## Co₂₃B₆ in Fm3̄m
rev-vdW-DF2 results
remark: not checked against measurements; a lower electronic state may exist
ΔE_f: -0.15 eV/atom

## CoP₃ skutterudite
rev-vdW-DF2 results
remark: not checked against measurements
ΔE_f (from solid Co and black phosphorus): -0.54 eV/atom